Simulation summary

r²SCAN gives Mg4Au5Sn [P4/mmm] a bulk modulus B of 90 GPa.
r²SCAN predicts that Sr5Ni2Zn5 [C2/m] has a zz component of the Ni electric-field-gradient tensor in its principal axis system of 1.47 ×10²¹ V/m², a η_Q(Ni) of 0.09, a size of the Ni NMR quadrupolar coupling C_Q of 5.77 MHz and a highest Ni NQR frequency of 2.89 MHz.
r2SCAN+rVV10 predicts that LaTeBr [Pnma] has a conduction-band density-of-states effective mass of 0.56 m_0, an effective conduction band density of states (300 K) of 1e+19 cm^-3, an energy separation between the two lowest conduction bands of 0.68 eV, an effective hole mass of 0.70 m_0, a hole density-of-states effective mass of 0.83 m_0 and a valence-band effective DOS at 300 K of 1.9e+19 cm^-3.
r²SCAN predicts that Rh6B2P [C2/m] has an optical absorption per unit volume of a small spherical particle in water between 400 and 700 nm of 18 μm²/μm³ and an optical absorption per unit volume of a small spherical particle in water between 700 and 1350 nm of 4.4 μm²/μm³.
r²SCAN gives Cs3KAu2O [Immm] an E_form of -0.67 eV/atom.
HSE06 gives Cs2NaGa3F12 [R-3m] a calculated smallest valence-to-conduction band separation at the same k-point of 8.10 eV and a calculated E_gap with SO coupling of 8.02 eV.
r2SCAN+U predicts that Mn2FeF8 [I-42m] has an unscreened free-carrier plasma energy ħω_p of 1.37 eV, a minimum unscreened plasma energy over polarizations of 0.17 eV, a lowest plasmon excitation energy of 0.89 eV, an energy width of the transparent range above the plasmon of 0.16 eV, a solar-weighted absorptance of an optically thick sample of 87 % and a visible light transmittance of a 10 nm film of 94 %.
r2SCAN+rVV10 gives C11H13NO3 [P2_1] a ΔE_hull of 257 meV per atom, an E_coh of 4.78 eV/atom and a D_calc of 1.34 g/cc.
r²SCAN predicts that Ba2In2Ge2As [C2/m] has a CIE L* of 76, an a* (CIELAB colour) of -3, a CIE b* of 2 and a CIELAB chroma C* of 4.
r²SCAN predicts that CaNp(PO4)2 [C2] has a b-axis hole mass m_h,b of 5.7 m_0.
r2SCAN+U gives LiSrWF8 [I-4] an unsigned on-site spin magnetic moment (W, w/ SOC) of 0.50 μB and a total spin moment M_spin with spin–orbit coupling (SOC) of 0.99 μB per formula unit.
r²SCAN predicts that K2Co2PdSe4 [Fmmm] has a minimum Co–Se interatomic distance of 2.36 Å, a minimum Pd–Se interatomic distance of 2.46 Å and a minimum K–Se interatomic distance of 3.49 Å.
r2SCAN+rVV10 predicts that NiCoTe2 [Ibam] has a shear modulus of elasticity of 23.3 GPa, an elastic modulus of 57.4 GPa, a Poisson ratio of 0.23, a D_calc of 7.21 g/cc, a bulk modulus B of 33.9 GPa and a universal anisotropic index of 0.68.
r²SCAN predicts that Tl2MnGaO6 [P1] has a ΔE_hull of 98 meV per atom, an E_coh of 4.11 eV/atom, a D_calc of 9.05 g/cc and a heat of formation with spin-orbit effects included of -1.366 eV/atom.
r²SCAN predicts that Heusler ScCu2Ga has a bulk modulus B of 119 GPa.
r²SCAN predicts that the 193Ir Mössbauer resonance in CrFe2Ir [I-4m2] has a δ(Ir) relative to metallic Ir of 1.16 mm/s.